First-principles data

With r2SCAN, we obtain for an O atom (bonded to 4 Zn; 2.95 Å from the defect) at interstitial H (charge +1; as a hydroxyl; nearest metals Ga at 2.5 Å, Zn at 2.5 Å, Zn at 2.6 Å, Zn at 2.7 Å and In at 2.8 Å) in amorphous In-Ga-Zn oxide (In:Ga:Zn = 1:1:4) (remark: not checked against measurements; a learned potential made the glass; without the cell's charged background, about 0.2 eV higher per unit of positive charge; with the core hole its sign may differ) an initial-state chemical shift of the O 1s binding energy from its mean in the defect-free film of 0.04 eV and an O 1s binding energy shift in the initial-state approximation, relative to the same atom without the defect of -0.03 eV.

With r2SCAN on r2SCAN+rVV10 geometries, we obtain for a surface O atom (bonded to H and Si, and to Mg of the adsorbate; level with the adsorbate-free surface's top heavy atom) beside the adsorbed product of the step O-H* + MgCp2 → O-Mg(C5H5)* + CpH on (101) face of alpha-cristobalite SiO2 carrying 4.9 hydroxyls per square nanometre as single silanols (coverage 0.61 per nm²) (remark: the product may have lower forms) an O Bader charge (ground state) of -1.46 e and an O Bader charge (core-hole state, incl. hole charge) of -0.97 e.

Calculations on gaseous Sb(CF3)3 (name: tris(trifluoromethyl)antimony) with binary-encounter-Bethe (BEB) theory on Hartree-Fock orbitals with an ωB97M-V threshold (remark: not checked against measurements) yield a total electron ionization cross section at 100 eV of 15.1 Å², a total electron ionization cross section at 200 eV of 14.0 Å², a total electron ionization cross section at 500 eV of 9.36 Å² and a total electron ionization cross section at 1000 eV of 5.99 Å².

With ωB97X-D3(BJ), we obtain for gaseous Sc(NH2)3⁻ (doublet, anion of: triamidoscandium) (remark: the ion is at best metastable) an E_ZPE of 1.917 eV.

Calculations on SiCl4 adsorbate on non-crystalline Ta2O5 with an areal density of 4.7 OH groups per nm² (coverage 0.79 per nm², intact) with rev-vdW-DF2//r2SCAN+rVV10 (remark: not checked against measurements; one small patch, and a learned potential made the glass; the surface is metastable, as it has a lower form; at best metastable, as a reacted form is lower in r2SCAN+rVV10) yield an E_ads (negative for stable adsorption) of -0.53 eV.

With LAK ΔSCF on r2SCAN geometries, we obtain for an In atom (with a share of the trapped electrons; neighbours O at 2.12, 2.13, 2.25, 2.28 and 2.37 Å; nearest metal In at 2.80 Å; 2.38 Å from the defect) at an O vacancy holding one H (charge -1; as H on metal; the missing O was bonded to 2 In and 1 Zn; nearest metals In at 1.4 Å, In at 2.4 Å, Zn at 2.6 Å, Ga at 3.1 Å and In at 3.7 Å) in low-density amorphous InGaZnO4 (4.75 g/cm³) (remark: not checked against measurements; a learned potential made the glass; metals trap two of the electrons, and in HSE06 such forms are almost never as stable as charge +1; without the cell's charged background, about 0.2 eV higher per unit of positive charge) an In 3d core-level shift (CLS) from the mean In binding energy in the pristine film of -0.29 eV.

With ωB97M-V/SMD//B3LYP-D4, we obtain for the third transition state in the aqueous cleavage of the B-N bond of B(NH2)(OH)-NHB(NH2)2 (a cluster model of boron nitride) by OH⁻ (3 further explicit waters, etchant at 1 mol/L, associative path; at this point: B-N breaks) a Wiberg bond index of the B–N bond to the leaving group of 0.25, a central B atomic charge (IAO) of 0.86 e and a leaving-nitrogen IAO charge of -0.79 e.

With r2SCAN molecular dynamics, we obtain for one impact of a neutral 50 eV Ar atom on adsorbate-free buckled-dimer Si(100)-p(2×2) surface (incident at 55° from the normal, on a line that passes 0.80 Å from Si at the top and 1.31 Å from Si 1.4 Å below the top, slab at 0 K, depths below the host's highest atom, negative above it) (remark: one trajectory, not a mean) a r(projectile–nearest atom) at t = 23.5 fs of 1.70 Å, a r(projectile–nearest atom) at t = 30.1 fs of 2.52 Å, a r(projectile–nearest atom) at t = 49 fs of 2.07 Å, a r(projectile–nearest atom) at t = 68.2 fs of 2.78 Å, a r(projectile–nearest atom) at t = 93.7 fs of 2.53 Å and a r(projectile–nearest atom) at t = 112.8 fs of 3.83 Å.

With r2SCAN, we obtain for a Ga atom (neighbours O at 1.81, 1.81 and 1.83 Å; nearest metal Ga at 2.76 Å; 2.3 Å from the defect) at an O vacancy (charge +1; the missing O was bonded to 4 Ga; nearest metals Ga at 1.9 Å, Ga at 2.3 Å, Ga at 2.3 Å, Ga at 2.4 Å and Ga at 3.2 Å) in amorphous In-Ga oxide (In:Ga = 1:2) (remark: a learned potential made the glass; this form is never the stable one in HSE06) a N_s↑ − N_s↓ in the atom's PAW sphere of 0.006 electrons, a spin-up minus spin-down p occupancy of the atom's PAW sphere of 0.035 electrons and a d component of the site-projected spin magnetisation (PAW sphere) of 0.023 electrons.

With scalar-relativistic r2SCAN, we obtain for an isolated pair of neutral Na and Cs atoms (lowest electronic state found, positive if the Cs end is positive) a dipole at 0.2 Å internuclear separation of 5.07 D, a dipole at 0.25 Å internuclear separation of 3.62 D, a dipole at 0.3 Å internuclear separation of 0.96 D, a dipole at 0.4 Å internuclear separation of -1.90 D, a dipole at 0.45 Å internuclear separation of -2.14 D and a dipole at 0.5 Å internuclear separation of -0.28 D.

Calculations on an O vacancy with added H and F near the interface of amorphous HfO2 on amorphous In2O3 (0.0 Å into the amorphous HfO2 from interface 1) with HISS (remark: one site in one model; shallow levels aren't counted) yield an equilibrium charge state over the entire bandgap of amorphous In2O3 of 2 e.

Calculations on the reaction N-H* + Hf(MeCp)2Me(OMe) → N-Hf(MeCp)2(OMe)* + CH4 (Hf(MeCp)2Me(OMe) = methoxo(methyl)bis(methylcyclopentadienyl)hafnium) at a full inhibitor layer of butanal (bound by butanal → C4H8O*; 0.9 per nm²) on amorphous Si3N4 with 4.3×10¹⁴ cm⁻² NH2 and 4.3×10¹⁴ cm⁻² NH (1.16 nm² cell) with HSE06-D3(BJ)//r2SCAN+rVV10 (remark: not checked against measurements; its edge-sharing tetrahedra may be unusually reactive; one patch of a glass that a learned potential made; the slab has a lower form) yield a transition-state energy relative to the separated reactants of -0.13 eV, a barrier height measured from the adsorbed state of 1.08 eV, an increase in TS energy caused by the inhibitor, relative to the uninhibited surface, each at its best site of -0.05 eV, a reaction energy from the separated reactants to the adsorbed products of -2.01 eV and a reaction energy from the separated reactants to the separated products of -1.92 eV.

Calculations on the aqueous cleavage of the Ga-Sb bond of GaCl2(H2O)-SbH2 (a cluster model of GaSb) by water (3 further explicit waters, in pure water, hydrolysis) with ωB97M-V/SMD//B3LYP-D4 (remark: this method missed its lab check; the metal has fewer neighbors than in many solids, so may react far more easily than its film; the metal may hold too few waters; ωB97M-V's barriers on metals are below measured ones) yield a gas-phase electronic energy component of the Gibbs free energy of activation at 25 °C of 122.4 kJ mol⁻¹, a continuum solvation component of the Gibbs free energy barrier at 25 °C of -15.5 kJ mol⁻¹, a ΔZPVE term in ΔG‡ (25 °C) of -13.7 kJ mol⁻¹, a finite-temperature enthalpy correction to the Gibbs free energy barrier (without ZPVE) at 25 °C of -2.5 kJ mol⁻¹ and an entropy term (-TΔS) of the free energy barrier at 25 °C of 5.5 kJ mol⁻¹.

With B3LYP-D4/C-PCM, we obtain for the second intermediate in the aqueous cleavage of the Si-O bond of Si(OSiH3)3-OSiH3 (a cluster model of SiO2) by HF with H3O⁺ (3 further explicit waters, etchant at 1 mol/L, its parts already together, associative path; at this point: adduct) a r(Si–O_leaving) of 1.985 Å, an interatomic distance between Si and F in the new bond of 1.696 Å and an angle between the newly bound group and the leaving group at the reaction center of 178 degrees.

With r2SCAN, we obtain for an In atom (bonded to 6 O; 2.88 Å from the defect) at interstitial H (charge -1; as H on metal; nearest metals In at 1.9 Å, In at 2.3 Å, In at 2.9 Å, Ga at 3.1 Å and Ga at 3.4 Å) in amorphous mixed oxide of indium, gallium and zinc in the atomic proportions 10:1:1 (remark: such values missed their lab check, which had only other elements; a learned potential made the glass; usually not the lowest form at this charge) a C_Q (e²qQ/h) of ¹¹⁵In of 211 MHz and an electric-field-gradient (EFG) asymmetry η of 0.53.

Calculations on yttrium-doped monoclinic HfO2 (P21/c) with a dopant cation fraction of 6.25%, compensating oxygen vacancies at a site fraction of 1.56% and the dopants filling neighboring cation planes one by one along the polar phase's c direction (stress-free, Hf30Y2O63 cell) with r2SCAN+rVV10 yield an effective coordination number around Y of 5.9, a mean bond length around Y of 2.208 Å, an effective coordination number around Hf of 6.7, a mean bond length around Hf of 2.127 Å, an effective coordination number around O of 3.4 and a mean bond length around O of 2.132 Å.

With DD-r2SCAN, we obtain for a vacancy–F defect pair (Vac_Ge–F_i) in zinc blende Si0.5Ge0.5 in F-43m (an ordered alloy, net spin 2 μB at charge -1 and 1 μB at charge -2) (remark: the spin is unsure) a transition level ε(2−/1−) measured from the VBM of 1.00 eV and a transition level ε(2−/1−) measured down from the CBM of 0.09 eV.

Calculations on an unsupported 8-cation-layer ZrO2 (101) slab cleaved from the centrosymmetric orthorhombic Pbcn phase (indexed on a 5.0 × 5.6 × 5.2 Å cell, with 2 H2O taken up on each face per 41 Å² cell) with r2SCAN+rVV10 (remark: not checked against measurements; the Pbcn crystal isn't quite a minimum; it may have no barrier to the lower form; only metastable) yield a total energy referenced to the bulk monoclinic (P21/c) crystal and isolated H2O molecules at T = 0 K of 230.3 meV per cation and a ΔE above the lowest-energy configuration found for the same film of 42 meV per cation.

With LAK on r2SCAN geometries, we obtain for an O atom (bonded to 2 In, 1 Ga and 1 Zn; 3.45 Å from the defect) at an O vacancy (charge 0; the missing O was bonded to 2 In and 2 Zn; nearest metals In at 2.0 Å, In at 2.2 Å, Zn at 2.6 Å, Zn at 3.1 Å and In at 3.7 Å) in amorphous mixed oxide of indium, gallium and zinc in the atomic proportions 2:1:2 (remark: such values missed their lab check; a learned potential made the glass; it may ionize in a larger cell) an oxygen-17 quadrupolar coupling C_Q of -0.61 MHz.

With CCSD(T)//ωB97X-D3(BJ), we obtain for the gas-phase electron-impact dissociative ionization e + BCl(AsH3) → BCl⁺ + AsH3 + 2e (remark: not checked against measurements; the neutral has a lower form) a 0 K thermochemical threshold energy of 10.00 eV.

With r2SCAN+rVV10, we obtain for Cr(CO)6 on a clean germanium (100) surface, p(2×2) reconstruction with asymmetric (buckled) dimers (coverage 0.78 per nm², intact) (remark: this method missed its lab check) an E_ads (negative for stable adsorption) of -0.48 eV.

Calculations on AlClF2 on Al-terminated gamma-TiAl(110) with r2SCAN+rVV10//rev-vdW-DF2 (remark: the same calculation in rev-vdW-DF2 missed its lab check; the slab's lower magnetic state isn't used) yield an adsorption energy (negative values indicate binding) of -2.47 eV and a reaction energy to form it from solid aluminum and gaseous HCl, HF and H2 of -6.05 eV.

Calculations on P in place of one Ir atom 4.6 Å below the stepped Ir(211) surface with rev-vdW-DF2 (remark: this method missed its lab check on pure metals) yield a substitution energy of P for Ir (P referenced to gas-phase PH3 minus 3/2 H2, Ir to solid Ir) of 1.07 eV.

With LDA, we obtain for wurtzite GaN with Zn on 6.25% of the cation sites and Mo on 2.08% of the cation sites (stress-free, one quasi-random Ga44Zn3MoN48 cell, single domain) (remark: not checked against measurements) a piezoelectric stress constant e33 of 0.83 C/m2, a piezoelectric stress constant e31 of -0.48 C/m2, a piezoelectric stress constant e15 of -0.30 C/m2 and an effective thin-film piezoelectric coefficient e31,f of -0.70 C/m2.

With PBEsol on r2SCAN geometries, we obtain for an added Sc atom in a-SiO2 (charge +1, mean over cells) (remark: the same calculation in r2SCAN missed its lab check; a learned potential made the glass; an electronic state is unsure; a lower path may be missing) an E_m for migration 10 Å away from the lowest-energy site of 2.79 eV.

Calculations on the gas-phase electron-impact dissociative ionization e + HfCl2(NH2)2 → HfCl2(NH2)⁺ + NH2 + 2e with B2GP-PLYP-D3(BJ)//ωB97X-D3(BJ) (remark: not checked against measurements) yield a 0 K thermochemical threshold energy of 11.71 eV.

Calculations on gaseous WO2I2 (name: diiododioxotungsten) with binary-encounter-Bethe (BEB) theory on Hartree-Fock orbitals with an ωB97M-V threshold (remark: not checked against measurements; Hartree-Fock's electronic state may differ from DFT's) yield a Maxwellian electron-impact ionization rate coefficient at T_e = 2 eV of 3.8e-16 m³/s, a Maxwellian electron-impact ionization rate coefficient at T_e = 3 eV of 3.3e-15 m³/s, a Maxwellian electron-impact ionization rate coefficient at T_e = 5 eV of 2.2e-14 m³/s and a Maxwellian electron-impact ionization rate coefficient at T_e = 10 eV of 1.1e-13 m³/s.

With CCSD(T)//PBE0-D3(BJ), we obtain for the gas-phase reaction In(OiPr)3 + H2S → In(OiPr)2(SH) + iPrOH (remark: not checked against measurements; the reactants first form a complex; the barrier from the reactants' complex may be much higher) a one-step enthalpic barrier at 298 K, measured from the isolated reactants of -39.6 kJ mol⁻¹.

With HSE06, we obtain for the F dopant at the O site of amorphous In-Zn-O with cation ratio In:Zn = 1:5 (at an O site originally bonded to Zn at 1.98 Å, In at 2.09 Å, In at 2.10 Å, Fermi level at the conduction band minimum, against ½F2 and ½O2) (remark: a learned potential made the glass; not checked against measurements; one site in one model; in a larger cell the conduction band may take its electrons; includes a lasting rearrangement of the glass) an E_f (q = -1) of -0.60 eV.

With r2SCAN-D4//ωB97X-D3(BJ), we obtain for the gas-phase dissociative ionization e⁻ + BF3(SMe2) → BF2(SMe2) + F⁺ + 2 e⁻ (remark: not checked against measurements) a 0 K thermochemical threshold energy of 24.52 eV.

With r2SCAN on HSE06 geometries, we obtain for La at the Hf position (La_Hf) in m-HfO2 (charge +2, spin 3/2, about C1 symmetry, nucleus: La with 7 O at 2.34 to 2.42 Å, part of the defect, 4.31 Å from the atom with the most spin) (remark: a lower, rearranged state exists; the isotropic part lacks core polarization) a ¹³⁹La isotropic hyperfine coupling constant of 79.7 MHz and an axial component T of the ¹³⁹La A-tensor (A∥ = a_iso + 2T) of -10.7 MHz.

Calculations on gaseous SiCl2(NEt2) (name: dichloro(diethylamido)silicon) with binary-encounter-Bethe (BEB) theory on Hartree-Fock orbitals with an ωB97M-V threshold (remark: not checked against measurements) yield a total electron ionization cross section at 50 eV of 20.0 Å², a total electron ionization cross section at 70 eV of 21.2 Å², a total electron ionization cross section at 100 eV of 20.6 Å², a total electron ionization cross section at 200 eV of 16.2 Å², a total electron ionization cross section at 500 eV of 9.40 Å² and a total electron ionization cross section at 1000 eV of 5.67 Å².